DFT results

tetragonal Co2ThPrC2 (space group #115) by DFT-r2SCAN -> calculated density 8.45 g cm⁻³, total density of states (TDOS) at EF 0.553 per eV per atom
hexagonal Pa3Ba5Te12 (space group #189) by r2SCAN+rVV10 -> calculated density 6.15 g cm⁻³, signed distance to the hull of all other phases (positive above) -2 meV per atom, cohesive energy (E_coh) 4.61 eV per atom, total density of states (TDOS) at EF 0.34 per eV per atom
monoclinic Ni2Zr5Th (space group #11) by DFT-r2SCAN -> calculated density 7.91 g cm⁻³, signed distance to the hull of all other phases (positive above) 49 meV per atom, cohesive energy (E_coh) 5.64 eV per atom, total density of states (TDOS) at EF 0.98 per eV per atom
triclinic TiNi2SiO6 (space group #2) by r2SCAN+U -> calculated density 4.80 g cm⁻³, signed distance to the hull of all other phases (positive above) 53 meV per atom